(Sc, H) co-doped rutile TiO2 (1 Ti-site Sc and 1 interstitial H in 8 f.u.), lowest-energy configuration found, relaxed to zero stress, space group P1, parent rutile axes with a ≤ b by DFT-LDA (remark: the same calculation in PBEsol on the r2SCAN+rVV10 structure missed its lab check) => ε∞,aa 6.66, ε∞ along b 6.74, ε∞ (E ∥ c) 7.60
gaseous GaMeCl, name: chloro(methyl)gallium by ωB97M-V//ωB97X-D3(BJ) (remark: not checked against measurements) => vertical ionisation energy (VIE) 8.10 eV, IP_ad 6.96 eV, E(neutral) − E(anion) with both at the neutral equilibrium geometry 1.38 eV, adiabatic EA 1.91 eV, VDE of the anion 2.27 eV
amorphous SiCN:H dielectric whose H atomic fraction is 21% (represented by Si46N32C26H28), reaction Si-H + H2O → Si-OH + H2 of one molecule with one Si-H bond, one representative 1.46 Å bond, attacked Si coordinated by 1 H and 3 N, leaving H by 1 Si by PBE0-D3(BJ) on r2SCAN+rVV10 geometries (remark: the same calculation in r2SCAN+rVV10 missed its lab check on reaction energies; the glass is a bond-switching model; this glass's gap and easiest reactions may be those of defects) => net reaction energy (zero at infinitely separated molecule and glass, byproduct evolved as free gas, exothermic negative) -0.70 eV
the gas-phase dissociative electron attachment e⁻ + ReF2 → ReF⁻ + F by ωB97M-V//ωB97X-D3(BJ) (remark: not checked against measurements) => reaction threshold energy from thermochemistry at 0 K 3.96 eV
the reactant complex of the gas-phase abstraction Ru(Me-amd)2(CO)2 + H → Ru(CH3NC(CH3)NCH2)(Me-amd)(CO)2 + H2, doublet; Me-amd: N,N'-dimethylacetamidinate by ωB97M-V//ωB97X-D3(BJ) (remark: not checked against measurements) => H(298 K) − ΣH(free reactants, 298 K) 0.5 kJ/mol
gas-phase pre-insertion complex of MoOF4 and SiF2 leading to MoO(SiF3)F3, spin multiplicity 1 by ωB97M-V//ωB97X-D3(BJ) (remark: not checked against measurements) => H(298 K) − ΣH(free reactants, 298 K) -36.1 kJ/mol
α-Al2O3 (R-3c), Cl on O's site next to a vacancy of O, charge 0, spin 1/2, about C1 symmetry, nucleus: Al with 5 O at 1.86 to 2.05 Å, 2.43 Å from the atom with the most spin by HSE06 hybrid DFT (remark: the isotropic part lacks core polarization) => isotropic component of the aluminum-27 hyperfine interaction 539 MHz, b(²⁷Al) = (A∥ − A_iso)/2 22.4 MHz
third intermediate in the aqueous cleavage of the Si-O bond of Si(OH)3-OSiH3 (a cluster model of SiO2) by water (helped by acetic acid), 3 further explicit waters, etchant at 1 mol/L, associative path; at this point: adduct by ωB97M-V/SMD//B3LYP-D4 => WBI of the Si–O bond to the leaving group 0.32, q_IAO(central Si) 1.88 e, IAO partial charge of the leaving oxygen atom -0.85 e
Mg substituting for Si at the Σ11 (113)[1-10] symmetric tilt grain boundary in fluorite CoSi2, 1.07 solute atoms per nm² by LAK + Landauer transport (remark: the same calculation in r2SCAN missed its lab check on pure metals' clean boundaries; may not be converged) => change in specific resistance relative to the clean grain boundary -0.38 fΩ m², specific resistance 1.69 fΩ m², average probability of electron reflection 57.2 %, Landauer conductance per unit area 0.3396 ×10¹⁵ S/m²
gaseous WHCl4, name: tetrachlorohydridotungsten by binary-encounter-Bethe (BEB) theory on Hartree-Fock orbitals with an ωB97M-V threshold (remark: not checked against measurements; Hartree-Fock's electronic state may differ from DFT's) => total electron-impact ionization cross section at 70 eV 16.3 Å², total electron-impact ionization cross section at 100 eV 15.8 Å², total electron-impact ionization cross section at 200 eV 12.4 Å², total electron-impact ionization cross section at 500 eV 7.19 Å², total electron-impact ionization cross section at 1000 eV 4.34 Å²
β-Si3N4(0001) with 6.0 NH2 and 6.0 NH per nm², surface N atom (bonded to 2 H and Si, and to Hf of the adsorbate; donating an H bond to N; level with the adsorbate-free surface's top heavy atom) beside intact adsorbed HfCl4, coverage 0.67 per nm² by PBEsol ΔSCF on r2SCAN+rVV10 geometries (remark: its lab check passed, but had no case like this) => nitrogen 1s ionisation energy referred to the adsorbate-free surface's vacuum level after calibration against a single measured line 402.64 eV, N 1s relative binding energy (substrate line set to zero) 2.09 eV
reaction Ru(CH2CHCHCH2)(PhEt)* → Ru(CH2CHCHCH2)* + PhEt* on Ru(10-15), PhEt: ethylbenzene by harmonic transition-state theory on rev-vdW-DF2 (remark: this method missed its lab check on barriers; the path may rise further; only an estimate, as no saddle converged) => log₁₀ of the forward rate constant kf (s⁻¹) at 200 °C 11.3, log₁₀ of the forward rate constant kf (s⁻¹) at 300 °C 11.5, log₁₀ of the forward rate constant kf (s⁻¹) at 400 °C 11.6, lg(k_rev/s⁻¹) at 300 °C, site-normalised, unit coverages -1.9, log10 of the reactive sticking coefficient at 300 °C 0.0
gas-phase ion-pair formation e⁻ + CF3OCF=CF2 → CF3O⁻ + C2F3⁺ + e⁻, parent molecule: perfluoro(methyl vinyl ether) by PBE0-D3(BJ)//ωB97X-D3(BJ) (remark: not checked against measurements; a ground state's spin is unsure) => reaction threshold energy from thermochemistry at 0 K 10.14 eV
gas-phase reaction GeH2I2 → GeHI2 + H by a collision-limit estimate on PBE0-D3(BJ) (remark: not checked against measurements) => log10 of the upper-bound first-order rate constant (s⁻¹) in the high-pressure limit at 200 °C -16.4, log10 of the upper-bound first-order rate constant (s⁻¹) in the high-pressure limit at 300 °C -10.5, log10 of the upper-bound first-order rate constant (s⁻¹) in the high-pressure limit at 400 °C -6.4
a-In–Ga–Zn–O with cation ratio In:Ga:Zn = 4:2:3, O atom (bonded to 2 In and 2 Ga; 2.81 Å from the defect) at an O vacancy (charge +2; the missing O was bonded to 2 In and 2 Ga; nearest metals Ga at 2.3 Å, In at 2.3 Å, Ga at 2.6 Å, In at 2.6 Å and In at 3.4 Å) by r2SCAN meta-GGA (remark: not checked against measurements; a learned potential made the glass; without the cell's charged background, about 0.2 eV higher per unit of positive charge; with the core hole its sign may differ) => initial-state contribution to the O 1s binding energy shift from the average over O atoms in the defect-free film 0.44 eV, initial-state ΔBE(O 1s) vs. the same atom without the defect 0.17 eV
bromine transfer from adsorbed SiBrI2 to the Si-terminated TiSi(210) surface (b < c < a setting) to form adsorbed SiI2 by harmonic transition-state theory on r2SCAN+rVV10//rev-vdW-DF2 (remark: the same calculation in rev-vdW-DF2 missed its lab check on barriers; no saddle was found on the path) => log₁₀ of the forward rate constant kf (s⁻¹) at 200 °C 12.6, log₁₀ of the forward rate constant kf (s⁻¹) at 300 °C 12.7, log₁₀ of the forward rate constant kf (s⁻¹) at 400 °C 12.8